First-principles data

| formula | space group | case | method | remark | result |
|---|---|---|---|---|---|
| amorphous In-Ga-Zn oxide (In:Ga:Zn = 3:1:1) | - | In atom (neighbours O at 2.11, 2.15, 2.18, 2.21 and 2.36 Å; H at 1.84 Å; nearest metal Ga at 3.14 Å; 1.84 Å from the defect) at an O vacancy with one H 3.6 Å away (charge -1; as H on metal; the missing O was bonded to 3 In; the metals nearest to the vacant site are Ga at 1.7 Å, In at 1.7 Å, In at 2.3 Å, In at 3.1 Å and In at 3.1 Å) | LAK ΔSCF on r²SCAN geometries | not checked against measurements; a learned potential made the glass; it may ionize in a larger cell; metals trap two of the electrons, and in HSE06 such forms are almost never as stable as charge +1; without the cell's charged background, about 0.2 eV higher per unit of positive charge | core-level In 3d binding-energy shift (relative to its element's mean in the defect-free film) -0.07 eV |
| a-InZnO (In:Zn = 2:1) | - | Zn atom (bonded to 5 O at 1.90 to 2.48 Å), defect-free, quenched sample 4 | r²SCAN with semicore states | such values missed their lab check; a learned potential made the glass | quadrupole coupling C_Q of ⁶⁷Zn 47.8 MHz |
| diamond(100)-(2×1) with H on both atoms of every dimer, one each | - | etch step (*C)2CH2 + H(g) → (*C)CH3 + *C• (H• breaking the C-C back bond; once the site has reacted with 1 H2), 1.01 nm² cell | HSE06-D3(BJ)//r²SCAN+rVV10 | not checked against measurements | adsorption energy before reaction (negative if bound) -0.03 eV; reaction energy (from the separated reactants to the product) 0.07 eV |
| ordered Hf0.5Zr0.5O2 | P-1, No. 2 | substitutional Pt on the Zr site, an ordered alloy | DD-RSH-CAM | - | distance from the Pt atom to its nearest neighbour, O (charge -2) 1.96 Å; displacement of the Pt atom from the lattice site (charge -2) 0.85 Å; distance from the Pt atom to its nearest neighbour, O (charge -4) 1.92 Å; displacement of the Pt atom from the lattice site (charge -4) 1.41 Å |
| reaction Zr(CH3O)(MeCp)2(CH3)* → Zr(cyclo[C(CH2)CHCHCHCH])(CH3O)(MeCp)(CH3)* + H* on Al-terminated D023-ZrAl3(110) | - | - | r²SCAN+rVV10//rev-vdW-DF2 | the same calculation in rev-vdW-DF2 missed its lab check | activation barrier from the adsorbed reactant 1.63 eV; energy of the transition state relative to the gas-phase reactant 0.21 eV |
| interstitial N near the interface of SiO2 on Si3N4 | - | 5.6 Å into the amorphous SiO2 from interface 1, bonded to 1 O + 1 Si at charge 0, bonded to 1 O + 2 Si at charge -1 | HSE06 hybrid DFT | one site in one model; this method missed its lab check | transition level above valence band of amorphous Si3N4 (0/-1) 2.63 eV; transition level below conduction band of amorphous Si3N4 (0/-1) 1.82 eV; transition level above valence band of amorphous SiO2 (0/-1) 5.02 eV; transition level below conduction band of amorphous SiO2 (0/-1) 2.46 eV |
| the reaction MoO2Cl2* → MoO2Cl* + Cl* on Mo(110) precovered with 3.6 C2H5 per nm² | - | 1.12 nm² cell | RPBE//rev-vdW-DF2 | the layer rearranges into a higher form than its reference, and a lower one may exist; it may split as it lands; no saddle, and the path may rise further | energy of the proposed path's top above the adsorbed reactant 0.24 eV |
| an extra Zn atom in amorphous La2Si2O7 | - | Fermi level at mid-gap | DD-PBE0 on r²SCAN geometries | not checked against measurements; a learned potential made the glass | most stable charge state 2 e |
| α-quartz SiO2 | P3221 | B on Si's site next to interstitial Li, charge +1, spin 1/2, about C1 symmetry, nucleus: O with 2 Si at 1.60 to 1.62 Å, 2.61 Å from the atom with the most spin | r²SCAN on HSE06 geometries | - | quadrupole coupling eQVzz/h of ¹⁷O -4.88 MHz; net spin on the atom (in its Voronoi cell) 0.027 electrons |
| rutile tin(IV) oxide | P4_2/mnm, No. 136 | Be interstitial, in the lowest form on its migration path | HSE06 hybrid DFT | not checked against measurements | lowest principal value of the elastic dipole (positive if it expands the crystal) (charge +2, Fermi level at the valence band top) 4.1 eV; middle principal value of the elastic dipole (positive if it expands the crystal) (charge +2, Fermi level at the valence band top) 4.2 eV; highest principal value of the elastic dipole (positive if it expands the crystal) (charge +2, Fermi level at the valence band top) 4.2 eV |
| cubic boron nitride | - | H interstitial paired with substitutional C on the B site, charge -1, spin 1/2, about Cs symmetry, nucleus: C with 1 H at 1.03 Å and 2 N at 1.44 Å, part of the defect and with the most spin | HSE06 hybrid DFT | this charge is never the stable one | principal ¹³C hyperfine value (smallest in size) 516 MHz; principal ¹³C hyperfine value (middle in size) 526 MHz; principal ¹³C hyperfine value (largest in size) 652 MHz; core-polarization part of the isotropic ¹³C hyperfine coupling -39.8 MHz |
| hydroxylated monoclinic HfO2(-111), with 2.3 terminal OH and 2.3 bridging OH per nm² | - | ordered monolayer of the silanetriol C8H20O3Si (O-H* + R-Si(OH)3 → O-Si(OH)2R* + H2O, R = octyl), 4.58 molecules per nm², 2 per cell | BEEF-vdW on rev-vdW-DF2 geometries | not checked against measurements; the silanes aren't cross-linked | reaction energy per molecule (from the uncoated surface and the gas, negative if favourable) -1.03 eV |